yttrium iridium boride (Y2Ir5B4) (Fmmm), (010)-oriented surface by DFT-PBEsol → workfunction 3.61 eV
Eu-Au-Hg compound EuAuHg2 (Cmcm), (041)-oriented surface by DFT-r2SCAN → workfunction 3.42 eV
Ca-Ni-Al compound CaNi3Al2 (P6/mmm), (11-21)-oriented surface, no spin by r2SCAN+rVV10 → workfunction 4.08 eV
tetragonal Fe2B, (211)-oriented surface by DFT-r2SCAN → workfunction 4.71 eV; vs experiment: Fe2B (I4/mcm): work function 3.3 eV